First-principles data

* Ti5NbCu6 in Immm: DFT-PBEsol volume 14.0 Å³ per atom